Calculated properties

CH3C(CH2)C(C)CH2* + O* -> CH2C(C)C(CH2)CH2* + OH* on Ru (10-15) / optB88-vdW//rev-vdW-DF2 (remark: not checked against measurements) / ΔE of reaction with adsorbates at infinite separation: 0.40 eV
clean W(110) surface, reaction HexSH → C6H13S* + H* (by S-H scission; HexSH = hexanethiol), supercell area of 1.13 nm² / r²SCAN+rVV10 (remark: not checked against measurements) / energy of the adsorbed products relative to the separated reactants: -4.10 eV
reaction ZrCl4* + SiH3* → ZrCl3* + SiH3Cl* on Si-terminated ZrSi2(021) (axes c < a < b) / r²SCAN+rVV10//rev-vdW-DF2 (remark: this method puts whole depositions too far uphill) / ΔE of reaction with adsorbates at infinite separation: 0.93 eV
AlClI* → AlCl* + I* on Al/Co-terminated CoAl(110) / rev-vdW-DF2 (remark: this method puts whole depositions too far uphill; a bond is so stretched that an adsorbate may be little more than its pieces) / ΔE of reaction with adsorbates at infinite separation: -0.16 eV
the reaction MoO2F* → MoOF* + O* on Mo(111) / optB88-vdW//rev-vdW-DF2 (remark: this method puts whole depositions too far uphill) / ΔE of reaction with adsorbates at infinite separation: 0.44 eV
Mo native oxide, modeled as a-MoO3 with 4.1 OH/nm², reaction O-H* + Hf(NO3)4 → O-Hf(NO3)3* + HNO3, supercell area of 1.46 nm² / rev-vdW-DF2//r²SCAN+rVV10 (remark: not checked against measurements; one patch of a glass that a learned potential made) / energy of the adsorbed products relative to the separated reactants: -0.56 eV
IrCl* dissociation to Ir* and Cl* on Ir(111) at a preadsorbed Si coverage of 16.5 nm⁻², A = 1.03 nm² / rev-vdW-DF2 (remark: this method puts whole depositions too far uphill; the surface itself rearranges; the layer rearranges into a lower form than its reference; an adsorbed state may be short-lived; the layer has a lower arrangement that the search missed; the layer is metastable) / ΔE of reaction with adsorbates at infinite separation: -0.56 eV
low-density amorphous SiO2, reaction Si-O + HF → Si-F + H-O of one molecule with one Si-O bond, a single typical 1.62 Å bond between the attacked Si (bound to 4 O) and the leaving O (bound to 2 Si, bond angle 125°) / PBE0-D3(BJ) on r²SCAN+rVV10 geometries (remark: the same calculation in r2SCAN+rVV10 missed its lab check on reaction energies; the glass is a bond-switching model; the attacked bond doesn't fully break) / ΔE_rxn (vs. free molecule + empty glass, negative = favourable): 0.72 eV
the reaction TaNBr3* → TaNBr2* + Br* on N-terminated ε-TaN(10-11) / optB88-vdW//rev-vdW-DF2 (remark: this method puts whole depositions too far uphill) / ΔE of reaction with adsorbates at infinite separation: -0.66 eV
O-transfer step from adsorbed CF2O to the Rh(211) surface, CF2O* → CF2* + O* / RPBE//rev-vdW-DF2 (remark: not checked against measurements) / ΔE of reaction with adsorbates at infinite separation: -0.38 eV
fluorinated w-ZnO(10-10) (11.9 F/nm²), ligand transfer F* + Al(C2H5)3 → C2H5* + AlF(C2H5)2, which hands C2H5 to a top Zn atom (originally bonded to 4 F and 1 O), cell area 1.34 nm² / RPBE//r²SCAN+rVV10 (remark: not checked against measurements; the surface is metastable, as it has a lower form) / ΔE (separated reactants → separated products): -0.32 eV
*SiH2N(C(CH3)(NCH3))(CH3) dissociation to *Me-amd + *SiH2 on the Ni termination of δ-Ni2Si(100) (unit cell with b < a < c), Me-amd: N,N'-dimethylacetamidinate / r²SCAN+rVV10//rev-vdW-DF2 (remark: not checked against measurements) / ΔE of reaction with adsorbates at infinite separation: 0.34 eV
*SiClF → *SiF + *Cl on t-WSi2(112) (tetragonal phase, Si-terminated) / rev-vdW-DF2 (remark: not checked against measurements; the surface itself rearranges) / ΔE of reaction with adsorbates at infinite separation: -0.16 eV
reaction Sc(MeCp)* → Sc(cyclo[C(CH2)CHCHCHCH])* + H* on Al/Sc-terminated Al3Sc(111) / r²SCAN+rVV10//rev-vdW-DF2 (remark: this method puts whole depositions too far uphill) / ΔE of reaction with adsorbates at infinite separation: 0.19 eV
a-Al2O3 (7.2 OH/nm²), reaction O-H* + Ru(EtCp)2 → O-Ru(EtCp)* + EtCpH (Ru(EtCp)2 = bis(ethylcyclopentadienyl)ruthenium) at a full inhibitor layer of ethanol (bound by EtOH + OH* → C2H5O* + H2O; 5.4 per nm²), less one molecule per cell,, supercell area of 1.11 nm² / HSE06-D3(BJ)//r²SCAN+rVV10 (remark: not checked against measurements; one patch of a glass that a learned potential made; the slab has a lower form) / energy of the adsorbed products relative to the separated reactants: 1.70 eV / reaction energy between isolated reactants and isolated products: 2.20 eV
the reaction SiH4* + Cl* → SiH3* + HCl* on Ni/Si-terminated NiSi(010) (axes b < a < c) / RPBE//rev-vdW-DF2 (remark: not checked against measurements; a pose with a barely broken bond is lower) / ΔE of reaction with adsorbates at infinite separation: 0.93 eV
the reaction AlHF2* → AlHF* + F* on Al-terminated Al3Ti(110) / optB88-vdW//rev-vdW-DF2 (remark: this method puts whole depositions too far uphill) / ΔE of reaction with adsorbates at infinite separation: 0.49 eV
Si(110) surface with all other surface sites capped by H, reaction Br* + H* → HBr(g) (recombinative desorption) at two bonded surface atoms (Si-Br and Ge-H), surface supercell of 1.25 nm² / HSE06-D3(BJ)//r²SCAN+rVV10 with a CCSD(T) cluster correction (remark: not checked against measurements) / ΔE_rxn (separated products): 2.78 eV / surface reaction energy excluding product desorption: 2.46 eV / desorption energy of the gaseous product: 0.32 eV
a-HfO2 (6.7 OH/nm²), reaction [C4H9S]* + MoCl5 → Cl* + [C4H9S]MoCl4 at a full inhibitor layer of butanethiol (bound by BuSH + OH* → C4H9S* + H2O; 3.3 per nm²), supercell area of 1.19 nm² / r²SCAN+rVV10 (remark: not checked against measurements; in the adsorbed product the ligand only bridges to the surface; one patch of a glass that a learned potential made) / energy of the adsorbed products relative to the separated reactants: -1.74 eV
phosphorus-doped oxide (PSG) with 1 P per 8 Si (Si32P4O74 cell), reaction P-O + H2 → P-H + H-O of one molecule with one P-O bond, for cleavage of one typical 1.57 Å bond between the P under attack (bound to 4 O) and the departing O (bound to 1 P and 1 Si, bond angle 153°) / PBE0-D3(BJ) on r²SCAN+rVV10 geometries (remark: the same calculation in r2SCAN+rVV10 missed its lab check on reaction energies; the glass is a bond-switching model) / ΔE_rxn (vs. free molecule + empty glass, negative = favourable): 0.32 eV
surface reaction CH2C(C)NC_ads → CH2CC_ads + CN_ads at the Co/Si-terminated (100) surface of CoSi / r²SCAN+rVV10//rev-vdW-DF2 (remark: not checked against measurements; the slab's lower magnetic state isn't used) / ΔE of reaction with adsorbates at infinite separation: 0.39 eV
amorphous LaAlO3, reaction La-O + HF → La-F + H-O of one molecule with one La-O bond, lowest found in a search over such bonds / r²SCAN on r²SCAN+rVV10 geometries (remark: the same calculation in r2SCAN+rVV10 missed its lab check on reaction energies; a learned potential made the glass; the search is unsure in glasses with a metal; the attacked bond doesn't fully break) / ΔE_rxn (vs. free molecule + empty glass, negative = favourable): -2.44 eV
surface reaction Mo(NH2)Br4(ads) → Mo(HBr)(NH)Br3(ads) on Mo/N-terminated β-Mo2N(001) / r²SCAN+rVV10//rev-vdW-DF2 (remark: this method puts whole depositions too far uphill; may include the slab's own magnetism) / ΔE of reaction with adsorbates at infinite separation: 1.79 eV
cleavage of the Hf–N(CH3)2 bond in adsorbed Hf(N(CH3)2)(NH), yielding Hf(NH)* + N(CH3)2*, on Hf/N-terminated HfN(100) / r²SCAN+rVV10//rev-vdW-DF2 (remark: this method puts whole depositions too far uphill; the program warned about an electronic state) / ΔE of reaction with adsorbates at infinite separation: 1.16 eV
SiBr3N(CH3)2(ads) → SiBr2N(CH3)2(ads) + Br(ads) on TiSi(210) (Si termination, b < c < a setting) / rev-vdW-DF2 (remark: not checked against measurements) / ΔE of reaction with adsorbates at infinite separation: -1.67 eV
surface reaction SiH2F* → SiH2* + F* on the Si-terminated IrSi(011) surface (axes b < a < c) / rev-vdW-DF2 (remark: not checked against measurements) / ΔE of reaction with adsorbates at infinite separation: -0.31 eV
Al(CH3)Cl* → Al(CH3)* + Cl* on Al/Ir-terminated IrAl(110) / r²SCAN+rVV10//rev-vdW-DF2 (remark: this method puts whole depositions too far uphill) / ΔE of reaction with adsorbates at infinite separation: 0.02 eV
loss of one H atom from adsorbed CH3C(CH)CH3 to the surface, forming CH3C(C)CH3* and H*, on Si-terminated TaSi2(10-12) / r²SCAN+rVV10//rev-vdW-DF2 (remark: not checked against measurements) / ΔE of reaction with adsorbates at infinite separation: -0.01 eV
*SiClOH → *SiOH + *Cl on t-MoSi2(112) (tetragonal phase, Si-terminated) / RPBE//rev-vdW-DF2 (remark: not checked against measurements; the surface itself rearranges) / ΔE of reaction with adsorbates at infinite separation: -0.28 eV
amorphous SiO_x (x = 1.75) in a supercell of composition Si40O70, reaction Si-Si + H2O → Si-OH + H-Si of one molecule with one Si-Si bond, at one 2.35 Å bond picked for a low product and as typical, with the attacked Si bonded to 3 O and 1 Si, and the leaving Si to 3 O and 1 Si at angles of 102°, 103° and 132° to the bond / r²SCAN+rVV10 (remark: this method missed its lab check on reaction energies; the glass is a bond-switching model) / ΔE_rxn (vs. free molecule + empty glass, negative = favourable): -0.73 eV
the reaction SiCl* + H* → HCl* + Si* on Si-terminated MnP-type RhSi(011) (axes b < a < c) / RPBE//rev-vdW-DF2 (remark: not checked against measurements) / ΔE of reaction with adsorbates at infinite separation: 1.05 eV
the reaction BC* → B* + C* on Si-terminated C54-TiSi2(111) / rev-vdW-DF2 (remark: not checked against measurements; the surface itself rearranges) / ΔE of reaction with adsorbates at infinite separation: 0.41 eV